First-principles data

| Compound | Space group | System | Theory | Remark | Result |
|---|---|---|---|---|---|
| CdCu2GeTeS3 | #8 | (010) slab | RPBE | relaxed again to a volume 9% larger than its try's | DFT (RPBE) adsorption energy for H* 0.49 eV |
| Cu2V | #67 | (001) slab, slab: large | RPBE | - | DFT (RPBE) adsorption energy for H* 0.18 eV; DFT (RPBE) adsorption energy for S* -1.15 eV; DFT-RPBE ΔΔE_ads(H − S) 1.33 eV |
| Ag2HgGeSe2S2 | C2 | (100) surface | RPBE | relaxed again to a volume 11% larger than its try's | DFT (RPBE) adsorption energy for H* 0.74 eV |
| Cu3AsSe3S | #8 | - | RPBE | −0.22 eV and −0.49 eV on other faces | DFT (RPBE) adsorption energy for H* -0.27 eV |
| zinc-blende GaSb | F-43m | (110) surface | RPBE | relaxed again to a volume 9% larger than its try's | DFT (RPBE) adsorption energy for H* 0.69 eV |
| CePd2Si2 | I4/mmm | (103) surface | RPBE | - | DFT (RPBE) adsorption energy for H* -0.30 eV; DFT (RPBE) adsorption energy for S* -2.134 eV; DFT-RPBE ΔΔE_ads(H − S) 1.84 eV |
| La3Te2S | #164 | (10-12) slab | RPBE | - | DFT (RPBE) adsorption energy for H* -0.18 eV; RPBE E_ad(OH) -1.43 eV; RPBE-calculated ΔE_ads(H) − ΔE_ads(OH) 1.26 eV |
| CdNi | #227 | (111) slab, slab: large | RPBE | - | DFT (RPBE) adsorption energy for H* -0.17 eV; DFT (RPBE) adsorption energy for S* -1.067 eV; DFT-RPBE ΔΔE_ads(H − S) 0.89 eV |
| Co2GeO4 | #227 | (100) slab | RPBE | relaxed again into space group I4_122 | DFT (RPBE) adsorption energy for H* 0.01 eV; DFT (RPBE) adsorption energy for Cl* 0.45 eV; DFT-RPBE ΔΔE_ads(H − Cl) -0.44 eV |
| ThNi2Zn9 | I41/amd | - | RPBE | −0.60 eV on another face | DFT (RPBE) adsorption energy for H* -0.214 eV |
| Pd7Sr3B2 | #166 | (0001) slab | RPBE | - | DFT (RPBE) adsorption energy for H* -0.51 eV |
| Bi5S7 | C2/m | (001) surface | RPBE | relaxed again to a c axis 9% longer than its try's | DFT (RPBE) adsorption energy for H* 0.23 eV |
| SnHg2SiAs4 | #82 | (110) slab | RPBE | relaxed again to a volume 9% larger than its try's | DFT (RPBE) adsorption energy for H* -0.24 eV |
| L12 MnZn3 | Pm-3m | (111) surface | RPBE | - | DFT (RPBE) adsorption energy for H* 0.00 eV; RPBE E_ad(OH) -0.08 eV; RPBE-calculated ΔE_ads(H) − ΔE_ads(OH) 0.08 eV |
| Mn6ScSi6 | #191 | (10-10) slab | RPBE | - | DFT (RPBE) adsorption energy for H* -0.43 eV; DFT (RPBE) adsorption energy for N* -1.47 eV; DFT-RPBE ΔΔE_ads(H − N) 1.046 eV |
| AlMnFe2 | #139 | (112) slab | RPBE | - | DFT (RPBE) adsorption energy for H* -0.63 eV; RPBE E_ad(CH3) 0.63 eV; RPBE-calculated ΔE_ads(H) − ΔE_ads(CH3) -1.25 eV |
| L12 Fe3Pt | Pm-3m | (111) surface | RPBE | - | DFT (RPBE) adsorption energy for H* -0.52 eV |
| Cu2O5S | #12 | (10-1) slab | RPBE | relaxed again to a c axis 7% longer than its try's | DFT (RPBE) adsorption energy for H* -1.08 eV |
| Ga6Y | #125 | (201) slab | RPBE | - | DFT (RPBE) adsorption energy for H* 0.04 eV; DFT (RPBE) adsorption energy for S* -1.37 eV; DFT-RPBE ΔΔE_ads(H − S) 1.42 eV |
| Cu9Pd2La3 | #71 | (123) slab | RPBE | - | DFT (RPBE) adsorption energy for H* -0.19 eV |
| Ti4SiN2 | #194 | (10-11) slab, slab: large | RPBE | - | DFT (RPBE) adsorption energy for H* -1.06 eV |
| Cu2MgY2 | #127 | - | RPBE | - | DFT (RPBE) adsorption energy for H* -0.812 eV; RPBE E_ad(CO) -2.67 eV; RPBE-calculated ΔE_ads(H) − ΔE_ads(CO) 1.86 eV |
| Ni16Mn6As7 | #225 | (111) slab, slab: large | RPBE | - | DFT (RPBE) adsorption energy for H* -0.619 eV |
| Co3Ge2Si | #1 | (001) slab | RPBE | - | DFT (RPBE) adsorption energy for H* 0.01 eV; DFT (RPBE) adsorption energy for O* 0.38 eV; DFT-RPBE ΔΔE_ads(H − O) -0.36 eV |